First-principles data

Calculations on the band of the Si-O stretch of OH bonded to Si (mixed with the motion of the slab's own bonds; the lower in wavenumber of 2 such; one mode per cell) at the reacting site after the step O-H* + O-HfI3* → (O)2HfI2* + HI (earlier: HfI4 binds at O-H and loses I as HI) on amorphous SiO2 with 4.1 OH per nm² (1.5 nm² cell) with rev-vdW-DF2 (remark: such values missed their lab check in r2SCAN+rVV10; one small patch, and a learned potential made the glass; the product may have lower forms) yield a harmonic wavenumber of 923 cm-1.

Calculations on the band of the Hf-Cl stretch of Cl bonded to Hf (one mode per cell) at the reacting site after the step HfCl3* → HfCl2* + Cl* (earlier: HfCl4 dissociates at its bond to Cl) on clean monoclinic HfO2(-111) surface (1.3 nm² cell) with r²SCAN+rVV10 (remark: the product may have lower forms; less sure, as it couples to atoms that were held) yield a share of the named motion in the band of 72 %.